* Ca2NCl (calcium nitride chloride) (R-3m), Si_{N} center, site fraction 1/7: GGA-PBEsol substitutional energy 4.13 eV
* wurtzite LiF (P63mc), S substituting for F, 1 in 18: PW91 net μ_spin per cell 1 μB, largest local magnetic moment (spin contribution) 0.763 μB